DFT results

- CuGa2Te4 (space group Fmm2): r2SCAN+rVV10 density of states within about 0.4 eV of the Fermi level 0.426 states/eV per atom
- TaSn4S8Se2 (space group P3m1): OFR2 density of states within about 0.4 eV of the Fermi level 0.175 states/eV per atom
- GdScCu4 (space group Pmma): r²SCAN density of states within about 0.4 eV of the Fermi level 0.626 states/eV per atom, spin polarisation near the Fermi level 3.28 %, largest spin moment on one atom 6.885 μB
- Hf3TiS4Se4 (space group P-3m1), +1.5% biaxial strain in the (0001) plane: LDA density of states within about 0.4 eV of the Fermi level 0.199 states/eV per atom
- HfVO4 (space group P-42_1m), at the lattice parameters of HfNbO4: LDA+U density of states within about 0.4 eV of the Fermi level 0.381 states/eV per atom, spin polarisation near the Fermi level 100 %, largest spin moment on one atom 1.163 μB
- LuPdAl (space group Pnma), +3% uniaxial strain along [001], other dimensions held: r²SCAN density of states within about 0.4 eV of the Fermi level 0.437 states/eV per atom, energy relative to the unstrained cell 7.433 meV/atom, uniaxial stress, positive in tension 4.110 GPa
- C12H12Br4CuN2 (space group P-1), at the lattice parameters of C12H12Cl4CuN2: r2SCAN+D3(BJ)-ATM (remark: doubtful: a missing or small moment may come from starting with too little spin, or none) density of states within about 0.4 eV of the Fermi level 0.083 states/eV per atom
- BaIrRhO6 (space group P-31c): r2SCAN-L density of states within about 0.4 eV of the Fermi level 0.612 states/eV per atom
- ordered PtSSe0.5Te0.5 (space group P2_1/m), at a pressure of 0.5 GPa: r2SCAN+D3(BJ) density of states within about 0.4 eV of the Fermi level 0.199 states/eV per atom
- VSn4S6Se4 (space group P3m1): rVV10 density of states within about 0.4 eV of the Fermi level 0.280 states/eV per atom, spin polarisation near the Fermi level 61.46 %, largest spin moment on one atom 1.382 μB
- Sn2GeTeSe3 (space group P1): r²SCAN density of states within about 0.4 eV of the Fermi level 0.334 states/eV per atom
- Y3Cu4Ge4 (space group Immm), +1.5% axial strain in the [001] direction: r²SCAN (remark: doubtful: the average over energy may be far from the value at the Fermi level itself, and can even change the other way) density of states within about 0.4 eV of the Fermi level 0.212 states/eV per atom
- LaNiSb (space group P6_3/mmc): PBEsol density of states within about 0.4 eV of the Fermi level 0.591 states/eV per atom
- TiNb3Pd12 (space group P-3m1): r²SCAN density of states within about 0.4 eV of the Fermi level 0.822 states/eV per atom
- Fe6Cu3PdIr2 (space group P4/mmm): BLYP density of states within about 0.4 eV of the Fermi level 0.936 states/eV per atom, spin polarisation near the Fermi level -25.35 %, largest spin moment on one atom 2.752 μB
- ordered ScHf0.5Zr1.5Zn3 (space group I4mm), -2% (001) biaxial strain: HSE06 density of states within about 0.4 eV of the Fermi level 0.502 states/eV per atom
- AgSb2F12 (space group P-1): GAM (remark: doubtful: the average over energy may be far from the value at the Fermi level itself, and can even change the other way) density of states within about 0.4 eV of the Fermi level 0.256 states/eV per atom
- FePdPt2Ni4 (space group P-4m2), at a pressure of 12 GPa: r²SCAN density of states within about 0.4 eV of the Fermi level 0.810 states/eV per atom, spin polarisation near the Fermi level -62.74 %, largest spin moment on one atom 3.157 μB
- Ti5Mo3C2N2 (space group C2), shear strain of +4.5% between the [100] and [010] directions: r²SCAN density of states within about 0.4 eV of the Fermi level 0.568 states/eV per atom, energy relative to the unstrained cell 6.694 meV/atom, shear stress 4.239 GPa
- Ca4Zn2N2BiSb (space group I4/mmm): vdW-DF3-opt1 density of states within about 0.4 eV of the Fermi level 0.139 states/eV per atom
- Pt3Ni2CuAl6 (space group Cmmm): PBEsol density of states within about 0.4 eV of the Fermi level 0.351 states/eV per atom
- FeCo3Si2 (space group C2/m), C2/m ordering, 47% unlike pairs: PBEsol density of states within about 0.4 eV of the Fermi level 0.901 states/eV per atom, spin polarisation near the Fermi level -38.14 %, largest spin moment on one atom 2.450 μB
- ordered NbSe0.5S0.5 (space group Cm): MS-B86bl density of states within about 0.4 eV of the Fermi level 0.633 states/eV per atom
- CaUSi4 (space group Pmma): EV93 (remark: not the ground state) density of states within about 0.4 eV of the Fermi level 1.028 states/eV per atom, spin polarisation near the Fermi level 37.48 %, largest spin moment on one atom 1.729 μB
- V2Ta3Si4 (space group P2_1/c): LDA density of states within about 0.4 eV of the Fermi level 0.666 states/eV per atom
- TiNb3Se8 (space group P-3m1), at the lattice parameters of TiNb3S8: r2SCAN+D3(BJ) density of states within about 0.4 eV of the Fermi level 0.471 states/eV per atom
- C20H20F6O4PS12 (space group P-1): OFR2 density of states within about 0.4 eV of the Fermi level 0.069 states/eV per atom
- W2VS4Se2 (space group P3m1), moments aligned ferromagnetically: LDA density of states within about 0.4 eV of the Fermi level 0.262 states/eV per atom, spin polarisation near the Fermi level -1.99 %, largest spin moment on one atom 0.456 μB
- Pt3PdSe8 (space group R-3m): rev-vdW-DF2 density of states within about 0.4 eV of the Fermi level 0.212 states/eV per atom
- Cr2Ru5Rh5 (space group P-4m2): v2-sregTM density of states within about 0.4 eV of the Fermi level 1.177 states/eV per atom
- CaLa3Ni2Si2 (space group P1), at the lattice parameters of CaLa3Pt2Si2: PBEsol density of states within about 0.4 eV of the Fermi level 0.885 states/eV per atom
- HfZrTiN3 (space group P2/m): LDA density of states within about 0.4 eV of the Fermi level 0.352 states/eV per atom